Simulation summary

* Ir(111)-(2×2)-O (θ = 1/4, fcc sites), surface Ir atom (bonded to O and 9 Ir, and to Zn of the adsorbate; 1.2 Å below the adsorbate-free surface's top heavy atom; one of 3 alike) beside reacted ZnEt2 (split into C2H5Zn (on Ir) and C2H5 (on Ir)), θ = 0.98 nm⁻²: r2SCAN ΔSCF on r2SCAN+rVV10 geometries (remark: its lab check passed, but had no case like this; other products may be lower) E_B(Ir 4f7/2) (E_F = 0, calibrated to one experimental line) 60.64 eV, Ir 4f7/2 binding energy shift relative to the substrate peak -0.17 eV, Ir 4f7/2 initial-state shift vs. the substrate line -0.23 eV, final-state (screening) contribution to the Ir 4f7/2 binding energy shift from the substrate line 0.06 eV